[GW (G₀W₀@r²SCAN)] CaMg(AsO4)F (space group C2/c): theoretical least direct gap = 7.78 eV, quasiparticle weight at valence top = 0.80, quasiparticle weight at conduction bottom = 0.85, theoretical band gap with spin-orbit coupling = 7.79 eV, theoretical least direct gap with spin-orbit coupling = 7.79 eV
[HSE06 hybrid DFT] CsScVF6 (space group #74): theoretical least direct gap = 2.83 eV
[r2SCAN meta-GGA] RbNaZn3O4 (space group #8): theoretical least direct gap = 1.79 eV
[r2SCAN meta-GGA] TiMnRhGe (space group #216): theoretical least direct gap = 0.55 eV
[HSE06 hybrid DFT] C10H13NO5 (space group P-1): theoretical least direct gap = 5.54 eV, theoretical band gap with spin-orbit coupling = 5.45 eV
[HSE06 hybrid DFT] C4H9Cl3Sn (space group #11): theoretical least direct gap = 4.50 eV, theoretical band gap with spin-orbit coupling = 4.51 eV, theoretical least direct gap with spin-orbit coupling = 4.51 eV
[GW (G₀W₀@r²SCAN)] chalcopyrite BeSiP2: theoretical least direct gap = 2.12 eV, quasiparticle weight at valence top = 0.78, quasiparticle weight at conduction bottom = 0.80
[r²SCAN+rVV10] C14H18BrNOS (space group #4): theoretical least direct gap = 3.86 eV